Calculated properties

compound, space group, system, functional, remark, result
monoclinic ZrO2, -, "C_O-C_O associate, charge +2, on the O site with 3 Zr at 2.05 to 2.16 Å, atom: C with 1 C at 1.25 Å and 3 Zr at 2.36 to 2.75 Å, part of the defect", r²SCAN, -, ground-state Bader charge of C -0.85 e
GaInZnO4, "R3m, no. 160", Mn_i defect, HSE, the guest may have taken a host atom's site; this charge state isn't settled, d_NN(Mn–O) at q = +3 1.84 Å
hafnon (HfSiO4), -, Mg_Hf defect, r²SCAN with HSE06 band edges, a further charge may be stable, highest stable charge state 0.00 e; q_min (lowest stable charge state) -2 e
AlMe2Cl adsorbed on α-quartz SiO2(0001) with 9.7 geminal silanols per nm², -, "coverage 0.70 per nm², intact", r²SCAN+rVV10, -, "length of the shortest adsorbate-to-surface Al-O bond 1.95 Å; shortest hydrogen bond donated by surface O-H groups, H···Cl distance 2.11 Å; largest Δr(Al–Cl) upon adsorption 0.092 Å; largest Δr(Al–C) upon adsorption 0.022 Å"
amorphous indium gallium oxide with an atomic In:Ga ratio of 3:1, -, "O atom (bonded to 3 In; 2.54 Å from the defect) at interstitial H (charge +1; as a hydroxyl; nearest metals In at 2.6 Å, In at 2.7 Å, In at 2.8 Å, Ga at 2.9 Å and In at 3.5 Å)", HSE06 on r²SCAN geometries, such values missed their lab check; a learned potential made the glass, ¹⁷O quadrupolar coupling constant C_Q 5.84 MHz
gaseous CoF4⁺, -, "septet, cation of: cobalt tetrafluoride", PBE0-D3(BJ)//ωB97X-D3(BJ), a ground state's spin is unsure, electronic energy of the singlet relative to the septet 0.37 eV
"slab model of the monoclinic HfO2 (100) surface (P21/c, free-standing, 2 cation layers)", -, bare, one-shot HSE06 on r²SCAN+rVV10 orbitals and geometries, this method missed its lab check; the k-mesh can miss a band edge, ionization energy from the bulk VBM averaged over both surfaces 8.43 eV
gaseous W(CO)(PH3), -, name: carbonyl(phosphine)tungsten, ωB97M-V//ωB97X-D3(BJ), not checked against measurements; spin-contaminated, EA_v 1.07 eV; adiabatic electron affinity E_ea 1.13 eV; anion vertical detachment energy 1.20 eV